Calculated properties

With HSE, we obtain for Ti3Ga3Al2 (Pmmm, #47) an elastic Debye temperature θD of 518.8 K.

Calculations on TiSnPtTe6 (Cm, #8) (-3.6% (010) biaxial strain) with r²SCAN+rVV10 yield a mean atomic volume of 27.7 Å3/atom.

With MACE-MPA-0 (machine-learned potential), we obtain for Ag5Al7 (Amm2, #38) a shear modulus (VRH average) of 22.57 GPa, a Young's modulus (Voigt–Reuss–Hill average) of 61.89 GPa, a Poisson's ratio (Voigt–Reuss–Hill average) of 0.371, a longitudinal wave speed cL in a polycrystal of 4.278 km/s, a transverse sound velocity vt of the polycrystalline aggregate of 1.937 km/s and an elastic Debye temperature θD of 254.1 K.

Calculations on Pb2CuO2Cl2 (I4/mmm, #139) with LDA yield a mean density of states in a window of roughly ±0.2 eV centred on EF of 0.168 states/eV per atom.

Calculations on Nb4Co3Ni3Cu2 (Pm, #6) (+1.6% (001) biaxial strain) with HSE yield a strain energy of 6.796 meV/atom and an average in-plane stress (tensile positive) of 5.238 GPa.

Calculations on PbSnTe2 (P4/mmm, #123) with PET-OMat-S (machine-learned potential) yield a total energy with respect to the Pmm2-ordered phase of 3.040 meV/atom.

Calculations on CaFeOS (Cmc2_1, #36) with HSE yield an avg. NN distance at the S site (2 neighbors) of 2.459 Å.

Calculations on Hf2Ti2SnS10 (C2/m, #12) with rev-vdW-DF2 (remark: doubtful) yield a me* of 0.67 m0.

Calculations on SrBi2O6 (P-31m, #162) (uniaxial [11-20] strain of +3%) with mBJ yield a computed direct band gap of 2.472 eV.

With GGA-PBEsol, we obtain for Sr5Bi2OSe (P4/mmm, #123) a computed energy band gap of 0.78 eV.

Calculations on Zr2CrAu (P4/mmm) with GGA-PBEsol yield a heat of formation of -0.22 eV atom⁻¹.

With r²SCAN+D3(BJ), we obtain for C2H6N4O2 (P21/c) a directionally averaged hole effective mass (harmonic mean) of 3.733 m0.

Calculations on VNbTaO6 (P42nm) with SCAN+rVV10 (remark: not the ground state) yield a maximum site-projected spin moment of 2.353 μ_B.

With r²SCAN+D3(BJ), we obtain for COSe (R3m, #160) (+4.5% (10-10) biaxial strain) (remark: doubtful) a directionally averaged hole effective mass (harmonic mean) of 2.372 m0.

With r²SCAN, we obtain for Zr3AlC (Pm-3m, #221) a heat of formation of -0.63 eV atom⁻¹.

With HSE, we obtain for InAl3P2SbAs (Cm, #8) a computed energy band gap of 1.61 eV.